Within HSE06 with spin-orbit coupling, stannite-type Cu₂CdSiTe₄ is found to have a HSE06 direct–fundamental gap difference including SOC of 0.03 eV and a decrease in the HSE06 bandgap on including SOC of 0.22 eV.
Nb2GeC MAX phase in P63/mmc was studied in r²SCAN, where its E_f equals -0.60 eV atom⁻¹.
Li1 N1 O3 in R3̄c was studied in HSE, where its theoretical smallest direct band-gap energy Eg,dir equals 5.58 eV.
Ca1 Cu2 Sb4 Sr1 in P4mm was studied in r2SCAN+rVV10, from the optical spectrum, where its plasma frequency of the conduction electrons equals 4.62 eV.
Within r2SCAN+rVV10, Be1 C1 Ca1 in P4₂/mmc is found to have a mean atomic volume of 14.7 Å³ per atom.
B2 Pd1 Ru1 in P6̄m2 was studied in GGA-PBE, where its E_f equals -0.17 eV atom⁻¹.
Within r²SCAN, Ge3 Lu1 O9 Rb3 in C222₁ is found to have an optical permittivity ε_opt of 2.67, a lowest zone-centre optical mode frequency of 5 cm⁻¹ and a highest zone-centre phonon wavenumber with the longitudinal-optical (LO) correction of 919 cm⁻¹.
Within GGA-PBEsol, Ca2Pd3Sb in R-3m is found to have an E_f of -0.80 eV atom⁻¹.